Calculated properties

CrFe₁₄Ir (Cmmm, orthorhombic), iridium-193 Mössbauer spectra / r2SCAN / isomer shift against Ir metal (Ir): 1.16 mm/s
Sc₂Ni₁₅Ir₂ (R3̄m, rhombohedral), iridium-193 Mössbauer spectra / r2SCAN / isomer shift against Ir metal (Ir): 0.84 mm/s
La2IrPdAu (P4/nmm), 193Ir Mössbauer spectrum / r2SCAN / isomer shift against Ir metal (Ir): 3.38 mm/s
Sr₃Ir₂C (C2/c, monoclinic), iridium-193 Mössbauer spectra / r2SCAN / isomer shift against Ir metal (Ir): 1.96 mm/s
Y₃Mg₃Ir₂Ag (P6̄2m, hexagonal), iridium-193 Mössbauer spectra / r2SCAN / isomer shift against Ir metal (Ir): 2.02 mm/s
La6CoIrAu2 (P21/c), 193Ir Mössbauer spectrum / r2SCAN / isomer shift against Ir metal (Ir): 3.82 mm/s
CeIr4B4 (P42/n), 193Ir Mössbauer spectrum / r2SCAN / isomer shift against Ir metal (Ir): 0.13 mm/s
ZrIrPtCu (Pmmm, orthorhombic), iridium-193 Mössbauer spectra / r2SCAN / isomer shift against Ir metal (Ir): 0.35 mm/s
BiScIrO₆ (P3̄1c, trigonal), iridium-193 Mössbauer spectra / r2SCAN / isomer shift against Ir metal (Ir): 0.64 mm/s
TaVIrPt (Pmmm), 193Ir Mössbauer spectrum / r2SCAN / isomer shift against Ir metal (Ir): 0.89 mm/s
Ti₂RhIr (Fm3̄m, cubic), iridium-193 Mössbauer spectra / r2SCAN / isomer shift against Ir metal (Ir): 1.94 mm/s
Ca₂IrPt₃Si₄ (P4̄m2, tetragonal), iridium-193 Mössbauer spectra / r2SCAN / isomer shift against Ir metal (Ir): -0.23 mm/s
Sc₂IrSi₃ (Cm, monoclinic), iridium-193 Mössbauer spectra / r2SCAN / isomer shift against Ir metal (Ir): 0.92 mm/s
Sr2IrIn8 (P4/mmm), 193Ir Mössbauer spectrum / r2SCAN / isomer shift against Ir metal (Ir): -0.67 mm/s
Zr₄IrPd (P4/mcc, tetragonal), iridium-193 Mössbauer spectra / r2SCAN / isomer shift against Ir metal (Ir): 2.38 mm/s
HfVIrAl (F4̄3m, cubic), iridium-193 Mössbauer spectra / r2SCAN / isomer shift against Ir metal (Ir): 0.55 mm/s / quadrupole splitting (Ir): 0.00 mm/s
KIrF₅ (C2/c, monoclinic), iridium-193 Mössbauer spectra / r2SCAN / isomer shift against Ir metal (Ir): -1.82 mm/s
Cr2CoIr (Pmm2), 193Ir Mössbauer spectrum / r2SCAN / isomer shift against Ir metal (Ir): 1.43 mm/s
La₂IrGa₃ (Fmmm, orthorhombic), iridium-193 Mössbauer spectra / r2SCAN / isomer shift against Ir metal (Ir): 1.02 mm/s
Y₃Mg₂Ir₂PdZn (Amm2, orthorhombic), iridium-193 Mössbauer spectra / r2SCAN / isomer shift against Ir metal (Ir): 2.14 mm/s
IrCu₃Zn (P2₁/m, monoclinic), iridium-193 Mössbauer spectra / r2SCAN / isomer shift against Ir metal (Ir): -0.26 mm/s
Zr₃RhIrAuZn₃ (P6̄, hexagonal), iridium-193 Mössbauer spectra / r2SCAN / isomer shift against Ir metal (Ir): 1.82 mm/s
Rh₃IrSn₄ (Pm, monoclinic), iridium-193 Mössbauer spectra / r2SCAN / isomer shift against Ir metal (Ir): -0.36 mm/s
MgCoIrSn (F4̄3m, cubic), iridium-193 Mössbauer spectra / r2SCAN / isomer shift against Ir metal (Ir): -0.27 mm/s